First-principles data

1. Sn2Si4GeC [Pm]: HSE (remark: doubtful: it includes the strain energy of another functional's geometry) energy of mixing from Sn2Ge5C and Sn2Si5C in the Pm structure -8.177 meV/atom